{"compound": "Cd5HgSe6", "space_group": "R3", "system": "Bi substituting for Se (site 3 of 4), 1 in 12", "method": "BEEF-vdW", "remark": "doubtful: it includes the strain energy of another functional's geometry", "ΔE_sub [eV]": 2.41}
{"compound": "Mg3TiRh4", "space_group": "P4/mmm", "system": "Cu substituting for Rh, 1 in 16", "method": "MACE-MPA-0 (machine-learned potential)", "ΔE_sub [eV]": 1.00}
{"compound": "NiCu8Al3", "space_group": "C2", "system": "Li substituting for Cu (site 5 of 5), 1 in 32", "method": "HSE06", "remark": "doubtful: it includes the strain energy of another functional's geometry", "ΔE_sub [eV]": 0.04}
{"compound": "Al₃Pt₄Sr₂Si", "space_group": "C222", "system": "Pb at the Al position (4-fold site), 1/9 substitution", "method": "HSE06", "ΔE_sub [eV]": 1.65}
{"compound": "Li2ScMnSe4", "space_group": "P2/m", "system": "As substituting for Se (next to 3 Li, 2 Mn and 1 Sc), 1 in 16", "method": "GGA-PBEsol", "ΔE_sub [eV]": 1.38}
{"compound": "Cd4ZnSe2Te3", "space_group": "C2", "system": "As substituting for Te (site 3 of 3), 1 in 9", "method": "SOGGA", "remark": "doubtful: it includes the strain energy of another functional's geometry", "ΔE_sub [eV]": 1.38}
{"compound": "SnGe₂As₄", "space_group": "P-42m", "system": "Ga at the Ge position, 1/8 substitution", "method": "r²SCAN", "remark": "doubtful", "ΔE_sub [eV]": -0.14}
{"compound": "Ni₂CoMgN", "space_group": "P2/m", "system": "O at the N position, 1/6 substitution", "method": "HSE06", "remark": "doubtful: it includes the strain energy of another functional's geometry", "ΔE_sub [eV]": -0.76}
{"compound": "A15 IrCr₃", "system": "Mo at the Ir position, 1/8 substitution", "method": "rev-vdW-DF2", "remark": "doubtful: it includes the strain energy of another functional's geometry", "ΔE_sub [eV]": 0.86}
{"compound": "Sc₅Ge₃", "space_group": "P6₃/mcm", "system": "Na at the Ge position, 1/12 substitution", "method": "GAM", "ΔE_sub [eV]": 3.76}
{"compound": "pyrochlore-type scandium disilicate", "system": "Sn at the Sc position, 1/8 substitution", "method": "GGA-PBEsol", "ΔE_sub [eV]": 6.99}
{"compound": "Nb₃S₄", "space_group": "P6₃/m", "system": "Sb at the Nb position, 1/12 substitution", "method": "PET-MAD-S 1.6 (machine-learned potential)", "ΔE_sub [eV]": 4.38}